First-principles data

compound  space group  system  functional  result  experiment
ordered Ti0.5Hf0.5C  No. 160  -  SevenNet-0 (machine-learned potential)  arithmetic mean of the Voigt and Reuss shear moduli 31.41 GPa; Hill Young's modulus EH 88.66 GPa; c11 215.5 GPa; c12 153.3 GPa; c13 144.1 GPa; c33 193.2 GPa  -
fcc cobalt  -  alternating spin-up and spin-down (111) planes  DFT (PBE)  magnetic moment 0.00 Bohr magnetons per atom  Co (fcc, Fm-3m): saturation moment per atom 1.7 μB (bulk phase value)
S4TaW  -  2D sheet, +3% equibiaxial in-plane strain  PET-MAD-S 1.6 (machine-learned potential)  energy difference ΔE with respect to the unstrained lattice 24.93 meV per atom; mean in-plane 2D stress (positive = tensile) 4.067 N/m  -
Co2FeMn  No. 123  -  MACE-MPA-0 (machine-learned potential)  lowest optical-branch frequency at the BZ center (negative for an imaginary mode) 180.9 cm⁻¹  -
La3Pb7  No. 65  -  r²SCAN+rVV10  density of states within about 0.2 eV of the Fermi energy 0.526 states/eV per atom  -
As4BGa3  No. 160  with the lattice vectors of In3BAs4  DFT (PBEsol)  mean nearest-neighbour (NN) spacing 2.431 Å; average Ga-site bond length (4 nearest neighbors) 2.563 Å  -
PbSTeZn  No. 160  -  DFT-LDA  formation energy from the elements -0.34 eV per atom  -
GaAl4As4P  R3m  -  DFT (PBEsol)  volumetric mass density 3.785 g/cc; mean nearest-neighbour (NN) spacing 2.426 Å; lattice parameter a 3.980 Å; c 48.77 Å; average P-site bond length (4 nearest neighbors) 2.401 Å  -
ordered Si0.5Ge0.5  No. 187  (10-10) plane strained biaxially by -0.5%  r2SCAN meta-GGA  c 6.420 Å; volumetric mass density 3.955 g/cc; mean nearest-neighbour (NN) spacing 2.373 Å; min. Si–1NN distance 2.356 Å; longest center-to-vertex distance in the Si coordination polyhedron 2.394 Å; out-of-plane strain ε⊥ for the (10-10) orientation 0.199 %  -
rutile magnesium fluoride  -  (001) plane strained biaxially by +1.6%  DFT (PBE)  out-of-plane strain ε⊥ for the (001) orientation -0.917 %  -
Ba3O9Ti2Zr  No. 65  (001) plane strained biaxially by -2.4%, remaining dimensions unchanged  r2SCAN meta-GGA  electron band mass 0.66 m_e  -
ordered Hf0.5Zr0.25Ti0.25S2  No. 10  -  vdW-DF-cx  theoretical lowest direct band-gap energy E_dir 0.292 eV  -
ordered Cd0.5Zn0.5S0.5Se0.5  No. 156  uniaxial [0001] strain of +1.2%  PET-OMAD-S (machine-learned potential)  lowest optical-branch frequency at the BZ center (negative for an imaginary mode) 46.92 cm⁻¹  -
L10 NiFe  P4/mmm  started as P4/mmm  DFT-LDA  density of states within about 0.2 eV of the Fermi energy 0.595 states/eV per atom; Fermi velocity averaged over the Fermi surface 4.902 10⁵ m/s; degree of spin polarisation around EF -37.33 %; highest spin magnetic moment among all atomic sites 2.641 Bohr magnetons; total energy with respect to the CsCl structure type -177.2 meV per atom  Fe0.5Ni0.5 (alloy, Fm-3m): ordered moment 2.54 μB (single crystal, for Fe, 300 K, disordered, neutron scattering)
Sn2SSe  -  sheet, -1.2% uniaxial strain along a shortest lattice vector  HSE06@PBE  CBM depth below vacuum 3.26 eV  -
Mn6O16Sr4W  No. 119  -  r2SCAN meta-GGA  highest spin magnetic moment among all atomic sites 3.750 Bohr magnetons  -